At the r2SCAN+rVV10 shifted to the HSE06 gap level, K$_{3}$PmCl$_{6}$ (potassium promethium chloride) (P2$_{1}$/c, No. 14) shows a long-wavelength limit of the optical refractive index n$_{∞}$ of 1.62, a high-frequency relative permittivity of 2.63, an index of refraction n for 589 nm light of 1.64, a static electronic birefringence of 0.006, a 589 nm birefringence of 0.006 and a ν$_{d}$ of 43. According to r²SCAN, Ru$_{2}$Zn$_{3}$La$_{4}$Sr$_{6}$O$_{20}$ (P1, No. 1) has a shortest Ru–O distance of 1.91 Å, a shortest Zn–O distance of 1.96 Å, a shortest La–O distance of 2.27 Å and a shortest Sr–O distance of 2.40 Å.